- WMoSe2Te2 (space group Pm), sheet, 1 layer: PBE+D3(BJ) ionization potential 4.9 eV
- Ag₄OS (space group P-43m): SevenNet-l3i5 (machine-learned potential) volume 23 Å³ per atom
- ZrCo6Si4Ge2 (space group P3m1): WC energy of mixing from ZrCo6Ge6 and ZrCo6Si6 in the P6/mmm structure -4.025 meV/atom
- sodium indium sulfide (NaInS₂) (space group R-3m), Se_S defect, substitution level 1/14: r²SCAN (remark: doubtful: it includes the strain energy of another functional's geometry) substitution energy 0.3 eV